Computed values

compound, space group, method, remark, magnetic moment [Bohr magnetons per atom]
La3Hg13, Amm2, DFT-PBEsol, -, 0.00
Hf2ZrN4, Cmcm, hybrid DFT (HSE06), -, 0.00
Zn2SiTe4, I-42m, hybrid DFT (HSE06), -, 0.00
Rb2BaO2, P-3m1, r2SCAN+rVV10, -, 0.00
Fe3Pd4Cu, P4/mmm, DFT (r2SCAN), -, 1.35
Rb5TbO4, Pmmn, r2SCAN+rVV10, 4f moments left out, 0.00
Rb2Cd2Si2O7, C2/c, r2SCAN+rVV10, -, 0.00
TlMgAsO4·6H2O, Pmn21, r2SCAN+rVV10, -, 0.00
wolframite-type MnMoO4, P2/c, hybrid DFT (HSE06), -, 0.00
Zn2Ga2O5, R3m, DFT (r2SCAN), -, 0.00
SrCoF5, P2_1/c, r2SCAN+U, -, 0.00
TaBeB, P-6m2, DFT (r2SCAN), -, 0.00
Zn5TeSe4, I-4m2, hybrid DFT (HSE06), -, 0.00
CaTa4O10, P1, DFT (r2SCAN), -, 0.00
ordered InSe0.75S0.25, R3m, r2SCAN+rVV10, -, 0.00
Bi2Sn2Se5, P-3m1, r2SCAN+rVV10, -, 0.00
Li2SnTeO6, Pnn2, HSEsol, -, 0.00
MgNb3N4, Cmmm, DFT (r2SCAN), -, 0.00
Sc6C2O3, C2/m, DFT (r2SCAN), -, 0.00
BiWSbO6, C2, hybrid DFT (HSE06), -, 0.00
CdMnSnO4, P4_122, r2SCAN+U, -, 0.00
Cs2GeTe3O12, R-3m, DFT (r2SCAN), -, 0.00
V3Cr2B6, Cmmm, DFT (r2SCAN), -, 0.00
ordered Mg0.25Hg0.25Cd0.5S, I-42m, r2SCAN+rVV10, -, 0.00
Nd2TiO5, Pnma, r2SCANh, 4f moments left out, 0.00
Ag2HgSnSe4, I-4, optB86b-vdW, -, 0.00
Y3Au4Zn2, Amm2, r2SCAN+rVV10, -, 0.00
GeBrF3, Cmc2_1, HSE06+D3, -, 0.00
GdTe3, Cmcm, r2SCAN+rVV10, -, 0.00
BaCu4S4, P-3m1, r2SCAN+rVV10, -, 0.00
Th2Cu2Sn, P4/mbm, r2SCAN+rVV10, -, 0.00
La4ZrN5, I4, DFT-PBEsol, -, 0.00